Computed values

Compound, Symmetry, Method, Remark, Result
MnAl₅, P6̄2m, r2SCAN with spin-orbit coupling in second variation, -, orbital moment of the most magnetic atom in r2SCAN 0.011 μB
NdFe4B4, P42/n, r2SCAN+DMFT at 600 K with a fixed double counting, 4f levels left out; 4f moments left out, "magnetic ions' share of the states at the poorer edge of the gap by DMFT, taken as 0 if there is no gap or a wide band sets it 0.00 %; mean lasting moment of the Fe atoms by DMFT 0.32 μB"